DFT-r2SCAN predicts that orthorhombic InSc3N4 in Pmm2 (under biaxial strain of +3% in the (001) plane) has a unit-cell edge length a of 3.838 Å, a unit cell dimension b of 4.689 Å, a c lattice constant of 6.242 Å, a ρ of 4.519 g/cc, a mean nearest-neighbour (NN) spacing of 2.127 Å and a shortest center-to-vertex distance in the Sc coordination polyhedron of 2.084 Å.